| formula | space group | case | method | remark | isotropic ⁴⁷Ti hyperfine coupling a [MHz] | axial ⁴⁷Ti hyperfine coupling b (A∥ = a + 2b) [MHz] |
|---|---|---|---|---|---|---|
| anatase titanium dioxide | I4_1/amd | point defect Bi_{Ti}, charge 0, spin 1/2, about D2d symmetry, nucleus: Ti with 6 O at 1.88 to 1.99 Å, 6.19 Å from the atom with the most spin, mean of 4 alike | r2SCAN on HSE06 geometries | this charge is never the stable one; in a test radical the isotropic part was over 25% off the all-electron value | -2.29 | -0.21 |